We ran r²SCAN on an O vacancy holding one H in amorphous In-Hf oxide (In:Hf = 5:1) (remark: a learned potential made the glass; not checked against measurements) and found that its σ(ΔE) over sites per H for vacancy filling from H₂(g), q_empty = 0, q_filled = +1, E_F = E_CBM is 0.40 eV and its σ(ΔE) over sites per H for vacancy filling from H₂(g), q_empty = +2, q_filled = +1, E_F = E_CBM is 0.59 eV. We ran HSE06 (relaxed in HSE06) on an O vacancy holding one H in amorphous In-Si oxide (In:Si = 5:1) (remark: a learned potential made the glass; not checked against measurements) and found that its σ(ΔE) over sites per H for vacancy filling from H₂(g), q_empty = 0, q_filled = +1, E_F = E_CBM is 0.54 eV and its σ(ΔE) over sites per H for vacancy filling from H₂(g), q_empty = +2, q_filled = +1, E_F = E_CBM is 0.60 eV.